First-principles data

Q: What does DFT-r2SCAN give for an O vacancy with 2 N in place of 2 O beside it near the interface of Al2O3 on cation-terminated In0.5Ga0.5As(001) (0.1 Å from interface 1 into the In₀.₅Ga₀.₅As, whose upper (001) face is cation-terminated and abuts Al₂O₃) (remark: one site in one model; one charge is only metastable; the same calculation in HSE06 missed its lab check)?
A: The defect transition level (+1/0) above E_V of In₀.₅Ga₀.₅As is -0.78 eV and the defect transition level (0/-1) above E_V of In₀.₅Ga₀.₅As is 0.34 eV.